Calculated properties

ordered Sr0.5Ca0.5MoO4 [I-4m2]
functional: hybrid DFT (HSE06)
lattice parameter a: 7.547 Å
unit-cell parameter c: 6.724 Å

Ca2HfPt4Ga3 [P-4m2]
functional: DFT (r2SCAN)
lattice parameter a: 4.151 Å
unit-cell parameter c: 11.20 Å

GeSb4STe6 [P-3m1], Pb substituting for Sb (next to 6 Te), 1 of 12 replaced
functional: r2SCAN+rVV10
lattice parameter a: 4.214 Å
unit-cell parameter c: 23.56 Å
average bond length at the dopant site (6 nearest neighbors): 3.183 Å
relative change in mean atomic volume: -0.094 %

CaCu6As2 [P4/mmm]
functional: DFT (r2SCAN)
lattice parameter a: 3.929 Å
unit-cell parameter c: 8.829 Å

Cs2TlRhCl6 [Fm-3m], Te substituting for Cl, 1 of 24 replaced
functional: DFT (r2SCAN)
lattice parameter a: 10.76 Å
mean dopant–nearest-neighbour distance: 2.532 Å
relative change in mean atomic volume: 1.682 %

Ti2CuPt2 [Fmm2]
functional: DFT (PBEsol)
lattice parameter a: 3.933 Å
b lattice parameter: 3.932 Å
unit-cell parameter c: 18.60 Å
ρ_calc: 12.69 g/cm3
mean distance to the closest neighbouring atom: 2.685 Å
mean separation ⟨d⟩ between platinum and its 12 closest neighbors: 2.736 Å

ordered Zr0.5Ti0.5Se2 [P2/m], Cl substituting for Se (next to 1 Ti and 2 Zr), 1 of 16 replaced
functional: r2SCAN+D3(BJ)
lattice parameter a: 6.116 Å
b lattice parameter: 3.655 Å
unit-cell parameter c: 6.344 Å
average bond length at the dopant site (3 nearest neighbors): 2.677 Å
relative change in mean atomic volume: -0.175 %

4Hc-TaSe2, Te substituting for Se (site 2 of 4), 1 of 24 replaced
functional: r2SCAN+D3(BJ)
lattice parameter a: 3.456 Å
unit-cell parameter c: 25.78 Å
average bond length at the dopant site (3 nearest neighbors): 2.786 Å
relative change in mean atomic volume: 1.018 %